O4 Si1 Sm2 Te1 (P21/c); r²SCAN; mean Bader basin volume (Sm) 16.6 Å³; mean Bader basin volume (Si) 2.7 Å³; mean Bader basin volume (O) 13.9 Å³; mean Bader basin volume (Te) 42.4 Å³
F2 Mg1 Mn2 O8 P2 (P1); r2SCAN+U; mean Bader basin volume (Mg) 5.2 Å³; mean Bader basin volume (Mn) 7.7 Å³; mean Bader basin volume (P) 2.8 Å³; mean Bader basin volume (O) 14.9 Å³; mean Bader basin volume (F) 13.0 Å³